Calculated properties

With DD-PBE0 on HSE06 geometries, we obtain for the Zn_Al–Zn_Al pair in wurtzite aluminium nitride (charge 0, spin 1, about Cs symmetry) (remark: sensitive to the k-mesh) a N↑ − N↓ summed over all Al atoms of 0.01 electrons, a N↑ − N↓ summed over all N atoms of 1.89 electrons and a N↑ − N↓ summed over all Zn atoms of 0.10 electrons.